Pt on Si's site in β-Si3N4 (P63/m) (charge -2) was studied in DFT (r2SCAN) (remark: such values missed their lab check; the ground state's spin is unsure; the frozen core may make Si's shifts 10 to 20% too large), where its initial-state ΔE_B(Si 2p) w.r.t. perfect crystal (one atom at r = 3.3 Å from defect center, higher-valued of 2 site types at this r) equals -1.33 eV and its initial-state shift in Si 2p core-electron binding energy (ΔCEBE) from its perfect-crystal value, for a single atom 3.4 Å from the defect center equals -1.68 eV.

Within DFT (r2SCAN), a substitutional Ge impurity at the Si site next to a Li interstitial defect in alpha-quartz SiO2 (charge -1) (remark: such values missed their lab check) is found to have an initial-state shift in Si 2p core-electron binding energy (ΔCEBE) from its perfect-crystal value, for a single atom 4.3 Å from the defect center of -0.43 eV, an initial-state shift in O 1s core-electron binding energy (ΔCEBE) from its perfect-crystal value, for a single atom 4.3 Å from the defect center of -0.65 eV and an initial-state chemical shift of the O 1s binding energy with respect to the defect-free host, averaged over 2 atoms located 4.6 Å from the center of the defect of -1.31 eV.

Within DFT (r2SCAN), a substitutional Al impurity at the Si site next to a substitutional Ti impurity at the Si site in 4H-SiC (P63mc) (4H polytype, charge -1, on the Si site with 4 C at 1.89 to 1.90 Å and the Si site with 4 C at 1.88 to 1.89 Å) (remark: such values missed their lab check) is found to have an initial-state chemical shift of the Si 2p binding energy with respect to the defect-free host, averaged over 2 atoms located 3.4 Å from the center of the defect of -0.47 eV, a silicon 2p initial-state chemical shift in binding energy, referenced to the perfect lattice and averaged over the 2 atoms in the lower-valued of 2 distinct sets lying 4.1 Å from the centre of the defect of -0.46 eV, a silicon 2p initial-state chemical shift in binding energy, referenced to the perfect lattice and averaged over the 2 atoms in the higher-valued of 2 distinct sets lying 4.1 Å from the centre of the defect of -0.27 eV and an initial-state shift in Si 2p core-electron binding energy (ΔCEBE) from its perfect-crystal value, for a single atom 4.6 Å from the defect center of -0.26 eV.